Computed values

| Formula | Symmetry | Case | Method | Calculated E_gap [eV] | experimental value |
|---|---|---|---|---|---|
| Zn₄SSeTe₂ | P4̄2m | - | LDA | 1.15 | - |
| ZnSiN2 | R3m | at 10 GPa | mBJ | 1.50 | - |
| IrWO₆ | P4/mmm | - | PBE | 0.00 | - |
| Pt2Pd2GeSi | Cm | +1.2% uniaxial strain along [010] | r2SCAN | 0.00 | - |
| AgInP₂O₆ | C2 | - | PBE0@PBE | 3.21 | - |
| LiNbO3-type zinc metagermanate | R3c | biaxially strained by -1% in the (0001) plane | HSE06@PBE | 3.60 | - |
| Hf₄ZnCdO₁₀ | Amm2 | - | rSCAN | 4.12 | - |
| NbAgS₃ | R3c | uniaxial [11̄00] strain of +3.6% | HSE06@PBE | 0.97 | - |
| γ-TiH | P42/mmc | - | LDA (VWN) | 0.00 | - |
| AsSbSTe₂ | R3m | - | PBEsol | 0.32 | - |
| WNb₂O₆ | P4₂/mnm | - | HSE06 | 0.00 | - |
| ordered Sn₀.₂₅Si₀.₇₅O₂ | Cmmm | shear strain of +3.38% between the [010] and [001] directions | LDA | 3.43 | - |
| PtTlRbI₆ | F4̄3m | - | HSE06@PBE | 0.83 | - |
| hexagonal boron nitride | - | - | r2SCAN | 4.12 | band gap = 5.8 eV (hexagonal, direct) |
| PbSn₃Si | R3m | same cell size and shape as Sn₃GeSi | PBE | 0.00 | - |
| YRbF₄ | R3̄m | - | HSE06@PBE | 9.27 | - |